{"compound": "ScAlCO", "space_group": "P63mc, hexagonal", "system": "H at an interstitial site (H_{i}), in the growth that favours it most", "method": "r2SCAN with HSE06 band edges", "formation energy (EF = Eg/2) [eV]": 1.33}